Computed values

Mn (Fm-3m), (001) surface, 10.5 Å film by MEAM (force field) → surface formation energy 1.59 J/m^2
(110)-oriented tetragonal ordered CdS₀.₅Se₀.₅ surface (P4/mmm), 13.8-Å-thick slab by r²SCAN+rVV10 → electron affinity χ 5.10 eV
hexagonal Al1 B1 N1 Sb1 (P-6m2) by PBE+D3(BJ) → mean atomic volume 16.0 Å3/atom
trigonal Hf1 Te2 (P-3m1), 2D sheet, 2-layer by LDA → density of states N(E) averaged over approximately E_F ± 0.2 eV 0.291 states/eV per atom
NaCl-type MgTe by r²SCAN → unit cell dimension a 5.949 Å, mass density 4.792 g/cm3, average nearest-neighbor distance ⟨d_NN⟩ 2.975 Å, closest atom–atom distance 2.975 Å [measured: MgTe (wurtzite, P63mc): density = 3.86 g/cm³ (calculated (X-ray) density)]
orthorhombic Al2 As1 Ga1 P2 (Imm2) by GFN1-xTB (tight binding) → polycrystalline shear modulus in the Voigt-Reuss-Hill approximation 35.65 GPa, VRH-averaged elastic modulus E 90.90 GPa, excess enthalpy over a mechanical mixture of Imm2 GaAl₂P₃ and Imm2 GaAl₂As₃ -25.14 meV/atom
Hf2SnS6 (C2/m), sheet, 2 layers by optB88-vdW → electron affinity χ 6.00 eV
rhombohedral ordered ZnS₀.₆Se₀.₄ (R3m) by PET-MAD-S 1.6 (machine-learned potential) → formation energy from the elements -0.95 eV/atom
AlB2-type TaB2 (P6/mmm), (11-20) surface, 7.7 Å film by rSCAN (remark: doubtful: it includes the strain energy of another functional's geometry) → surface formation energy 2.32 J/m^2
orthorhombic Hf2 Ni3 Si4 (Cmce) by r²SCAN → density of states N(E) averaged over approximately E_F ± 0.4 eV 0.363 states/eV per atom
tetragonal O4 Ta1 Y1 (I-4m2) by PBE → theoretical band gap 2.64 eV [measured: O4 Ta1 Y1 (phase not stated): optical gap = 5.1 eV (undoped, absorption and luminescence spectra)]
cubic B1 F4 In1 Te1 (F-43m), Br_{Te}, 1 out of 4 by PBE → substitution energy -1.44 eV